PBE0-D3(BJ) predicts that gaseous cyclo[C(C(CH2)(CH3))CHCHC(CH3)CHCH] has a dipole moment of 0.60 D, a HOMO energy of -6.35 eV, a calculated HOMO-LUMO gap of 5.51 eV, a zero-point energy of 497.0 kJ/mol and a standard entropy at 298 K of 411 J/(mol K). ωB97X-D3(BJ) gives gaseous RuO3(NH2NH)(OH) (remark: a species has a lower, rearranged form) a dipole moment of 5.53 D.